First-principles data

Task: estimate the B2GP-PLYP-D3(BJ)//ωB97X-D3(BJ) result for the gas-phase dissociative ionization e⁻ + TiMeCl → TiMe⁺ + Cl + 2 e⁻ (remark: not checked against measurements).
Answer: 0 K thermochemical threshold energy 11.29 eV

Q: What does PBE0-D3(BJ)//ωB97X-D3(BJ) give for gaseous MoOCl(OtBu) (name: (tert-butoxo)chlorooxomolybdenum) (remark: not checked against measurements)?
A: The VIE is 8.31 eV, the adiabatic ionization energy is 7.86 eV, the vertical electron affinity is 1.21 eV, the EA_adiab is 1.38 eV and the vertical detachment energy of the anion is 1.54 eV.

Q: What does rev-vdW-DF2 give for adsorbed CH3CH(CH3)OH on a molybdenum (110) surface already covered with 1.7 ethylbenzene molecules per square nanometer (1.75 nm² cell, PhEt: ethylbenzene) (remark: this method missed its lab check on clean surfaces; the search may have missed a lower arrangement of the layer; the clean surface's cell may differ in width)?
A: The ΔΔE_ads vs. clean surface (positive = weaker binding) is 0.20 eV.

Q: What does r²SCAN give for Cl bound to the Pt vacancy in PtAl2 (space group Fm-3m, #225) (Cl neighboring 8 Al, incl. Pt vacancy formation, μ_Cl from HCl with H2 as product, μ_Pt from pure Pt) (remark: not checked against measurements)?
A: The solution energy E_sol excluding zero-point energy is 3.05 eV and the heat of solution with zero-point correction is 3.02 eV.

Task: estimate the transition-state theory on rev-vdW-DF2//r2SCAN+rVV10 result for BCl3 adsorbed on amorphous HfO2 with 6.7 OH per nm² (1.19 nm² cell) (remark: not checked against measurements; includes a surface proton's move; one patch of a glass that a learned potential made).
Answer: activation energy of non-dissociative desorption at 250 °C (Arrhenius) 1.91 eV, log10 of the rate constant for non-dissociative desorption in s⁻¹ at 150 °C -5.4, log10 of the rate constant for non-dissociative desorption in s⁻¹ at 250 °C -1.0, log10 of the rate constant for non-dissociative desorption in s⁻¹ at 350 °C 1.9 and log10 of the rate constant for non-dissociative desorption in s⁻¹ at 450 °C 4.0

Q: What does RPBE give for Si at the Σ17(410)[001] STGB in fcc Cu (one segregated atom for every 0.79 nm² of boundary) (remark: only its sign in r2SCAN was checked against measurements)?
A: The Rice-Wang strengthening energy per solute atom (positive = strengthening, negative = embrittling), solute left at its as-cleaved site is 0.12 eV.

Task: estimate the RPBE-D3//r2SCAN+rVV10 result for AlMe2Cl adsorbed on a free sheet of graphene (coverage 0.77 per nm², intact) (remark: not checked against measurements; counts from the monomer, though the vapour can be largely dimers).
Answer: electronic adsorption energy ΔE_ads, exothermic negative -0.48 eV

Task: estimate the transition-state theory on optB88-vdW//r2SCAN+rVV10 result for the reaction butanal → butanal* (bound by its C and its O) on model native oxide of W: a-WO3, 4.1 OH nm⁻² (1.46 nm² supercell, gas pressure 10 Pa) (remark: r2SCAN+rVV10 missed its lab check on sticking probabilities; a higher saddle may lie on the way; an unconfirmed saddle; from a constrained structure, not a true saddle; one patch of a glass that a learned potential made; with estimated vibrations).
Answer: log10 of the rate constant from the adsorbed state in s⁻¹ at 250 °C 1.5

Q: What does HSE06 on r2SCAN+rVV10 geometries give for layered hexagonal AlN doped with 41.7 cat% Sc, held flat (-2% biaxial strain relative to the wurtzite phase's (0001) plane, one Al28Sc20N48 SQS cell) (remark: not checked against measurements)?
A: The ΔE vs. wurtzite film is 309.4 meV per formula unit.

Q: What does rev-vdW-DF2 give for SiFI2 adsorbed on Si-terminated C49-TiSi2(021) (axes a < c < b) (remark: this method missed its lab check; some starts fell apart, so it may be short-lived)?
A: The formation energy with HF(g), SiH4(g), HI(g) and H2(g) as reference species is -3.50 eV.

Q: What does harmonic transition-state theory on optB88-vdW//rev-vdW-DF2 give for the dissociation of adsorbed RuCl2(CO)3 into adsorbed RuCl2(CO)2 and adsorbed CO on the Ru/Si-terminated (110) surface of CsCl-type RuSi (remark: the same calculation in rev-vdW-DF2 missed its lab check on barriers)?
A: The 200 °C forward rate constant, log10(k/s⁻¹) is 7.8, the 300 °C forward rate constant, log10(k/s⁻¹) is 8.7, the 400 °C forward rate constant, log10(k/s⁻¹) is 9.3, the lg(k_rev/s⁻¹) at 300 °C, site-normalised, unit coverages is 2.2 and the reactive sticking coefficient at 300 °C (log10) is 0.0.

Task: estimate the ωB97M-V/SMD//B3LYP-D4 result for Si-N bond breaking by H2O (aqueous, Si3N4 cluster model Si(NH2)2(OH)-NHSiH3) (pure water, 3 explicit water molecules added, via the associative pathway) (remark: this method missed its lab check).
Answer: ΔG of adduct intermediate IM4 with respect to the separate reactants at 25 °C 14.2 kJ mol⁻¹, Gibbs free energy of the fifth transition state (Si–N bond cleavage) relative to the separated reactants at 25 °C 19.5 kJ mol⁻¹ and Gibbs free energy of the product complex relative to the separated reactants at 25 °C -37.5 kJ mol⁻¹